| Compound | Case | Functional | Remark | NQCC C_Q for ¹⁷O [MHz] |
|---|---|---|---|---|
| low-density a-InGaZnO4 (ρ = 4.75 g/cm³) | O atom (bonded to 2 In and 2 Zn; 3.68 Å from the defect) at an O vacancy holding one H (charge +1; as H on metal; the missing O was bonded to 2 In, 1 Ga and 1 Zn; nearest metals Zn at 2.1 Å, Ga at 2.2 Å, In at 2.6 Å, In at 2.7 Å and Ga at 3.3 Å) | HSE06 on r²SCAN geometries | such values missed their lab check; a learned potential made the glass | 2.49 |